Computed values

compound, symmetry, method, result
UCo₄Sn, #216, r2SCAN, permittivity at 633 nm (ε1) -1.1; permittivity at 633 nm (ε2) 33
C8H20Cl2CoN4O4, P-1, r2SCAN+rVV10, electron effective mass 33.00 m_e
Y2PdIn3, Pmm2, r2SCAN, mean Bader basin volume (Y) 17.3 Å³; mean Bader basin volume (Pd) 25.6 Å³; mean Bader basin volume (In) 27.8 Å³
MnAl₂Ge, #63, r2SCAN, mean Bader charge (Mn) -1.07 e; mean Bader charge (Al) 1.10 e; mean Bader charge (Ge) -1.12 e
Ag2PbO2, C2/c, r2SCAN, gap slope with pressure -75.9 meV/GPa; computed gap slope with log volume 3.14 eV; computed least direct gap slope with log volume 3.39 eV; hydrostatic bulk modulus 41.4 GPa
CuNbO₃, #62, r2SCAN, electron density of states mass 2.2 m_e; effective density of conduction states at 300 K 8.1e+19 per cm³; distance to the next conduction band 0.00 eV; hole mass 5.9 m_e; hole density of states mass 11 m_e; effective density of valence states at 300 K 9.5e+20 per cm³
Ti₃VTe₈, #166, HSE06, computed band gap 0.00 eV
CeRh₂Sn, #38, r2SCAN, states at the Fermi level 0.36 per eV per atom